Calculated properties

We ran r2SCAN meta-GGA on F at a vacancy trap on the Ta sublattice of hexagonal Ta2AlC (P6_3/mmc) (F coordination: 3 Al + 1 Ta) and found that its F LVM energy (lowest of 3 modes, fixed host) is 32 meV, its ħω_2 of F in the frozen host (ω1 ≤ ω2 ≤ ω3) is 32 meV and its energy of the highest of the three local vibrational modes of F in a frozen host lattice is 34 meV.